Calculated properties

Q: What does r²SCAN+rVV10 give for GaN:In (16.7 cat%), layered hexagonal structure with the layers fixed flat (+2% biaxial strain relative to the wurtzite phase's (0001) plane, one Ga40In8N48 SQS cell) (remark: not checked against measurements)?
A: The total energy relative to the wurtzite-structure film is 457.1 meV per formula unit.